Calculated properties

α-cristobalite SiO2(101) with 4.9 single silanols per nm², band of the rock of CH3 bonded to Hf (the higher in wavenumber of 2 such; one mode per cell) at the reacting site after the step O-H* + HfCp2Me2 → O-Hf(C5H5)2Me* + CH4, 1.6 nm² cell; rev-vdW-DF2 (remark: such values missed their lab check in r2SCAN+rVV10; the product may have lower forms); harmonic wavenumber 723 cm-1
p(2×2) asymmetric-dimer phase of clean Si₀.₅Ge₀.₅(100), B atom (in BCl2; bonded to 2 Cl, and to Ge of the surface) of reacted BCl3 (split into BCl2 (on Ge) and Cl (on Si)), at a coverage of 0.82/nm²; r²SCAN+rVV10 (remark: one random arrangement of the alloy; other products may be lower); shortest bond length B-Cl 1.74 Å; longest bond length B-Cl 1.75 Å; bond length B-Ge (to the surface) 2.05 Å; height above the adsorbate-free surface's top heavy atom 1.5 Å
AlN(10-10), with one F on each top Al and one H on each top N, B atom (in BCl2; bonded to 2 Cl, and to F of the surface) of reacted BCl3 (split into BCl2F (with F from the slab, with no bond to the surface) and Cl (on Al)), at a coverage of 1.08/nm²; r²SCAN+rVV10 (remark: other products may be lower); shortest bond length B-Cl 1.73 Å; longest bond length B-Cl 1.75 Å; bond length B-F (to the surface) 1.33 Å; height above the adsorbate-free surface's top heavy atom 1.9 Å
pristine p(2×2)-reconstructed Ge(100) with buckled dimers, Al atom (bonded to O and 2 C, and to Ge of the surface) of intact adsorbed AlMe2(OiPr), at a coverage of 0.78/nm²; r²SCAN ΔSCF on r²SCAN+rVV10 geometries (remark: its lab check passed, but had no case like this; its calibration, in a metal, may not carry over); core-level Al 2p3/2 binding energy (from the vacuum level of the adsorbate-free surface, calibrated to one measured line) 77.61 eV
fluorinated α-Al2O3(0001), with 15.3 F per nm², ligand transfer F* + AlCl2(CH3) → Cl* + AlFCl(CH3), which hands Cl to a top Al atom (originally bonded to 3 O and 3 F), 1.37 nm² cell; rev-vdW-DF2//r²SCAN+rVV10 (remark: r2SCAN+rVV10 missed its lab check on barriers; a surface atom is also pulled from its site; the product has a lower form); overall barrier (largest rise from any state to a later one, desorption included) 2.57 eV
clean (111)B surface of InAs with 2×2 reconstruction, reaction Sb2(g) → Sb2* (adsorption of a growth species), 1.92 nm² supercell; HSE06-D3(BJ)//r²SCAN+rVV10 (remark: not checked against measurements; a bond of the slab itself opens); adsorption energy (negative if bound) -1.97 eV
O vacancy with 2 added H atoms near the amorphous HfO₂/amorphous SiO₂ interface, 0.8 angstroms inside the SiO₂ (amorphous) from interface 1; r²SCAN (remark: one site in one model; a nearby site is lower; a lower state of another sort isn't counted; the passivant doesn't stay bonded at the defect; an unsure charge correction; not checked against measurements); binding energy (positive if bound) relative to 2 separate atoms of interstitial H 4.0 Å into the amorphous SiO2 (Fermi level at the VBM of amorphous HfO2) 1.02 eV
a-In-Zn-O (cation ratio In:Zn = 1:2), O atom (bonded to 1 In and 3 Zn; 2.96 Å from the defect) at an O vacancy holding one H (charge -1; as H on metal; the missing O was bonded to 2 In and 2 Zn; nearest metals In at 1.9 Å, Zn at 2.1 Å, Zn at 2.1 Å, In at 2.2 Å and Zn at 3.5 Å); HSE06 on r²SCAN geometries (remark: such values missed their lab check; a learned potential made the glass; it may ionize in a larger cell; metals trap two of the electrons, and in HSE06 such forms are almost never as stable as charge +1); quadrupole coupling C_Q of ¹⁷O 1.17 MHz